{"compound": "hydroxylated (101) face of α-cristobalite SiO2 with 4.9 OH nm⁻² present as single silanols", "system": "band of the twist of CH2 bonded to C and Si (mixed with the rock of CH3 bonded to C; the lower in wavenumber of 2 such; one mode per cell) at the reacting site after the step O-H* + Si(nPr)(OMe)3 → O-Si(nPr)(OMe)2* + MeOH, 1.6 nm² cell", "method": "r2SCAN+rVV10", "remark": "not checked against measurements; the product may have lower forms", "infrared intensity (per cell, field normal to the surface) [km/mol]": 0.7}